Simulation summary

PBEsol run on LiSrBO3 (P21/c), Ge substituting for B, 1 in 4 finished: M_tot per cell = 1 μ_B, largest on-site spin moment = 0.135 μ_B
r2SCAN+rVV10 run on HfSn2S4Se2 (C2/m) (remark: doubtful: it includes the strain energy of another functional's geometry) finished: ΔE_f = -0.89 eV atom⁻¹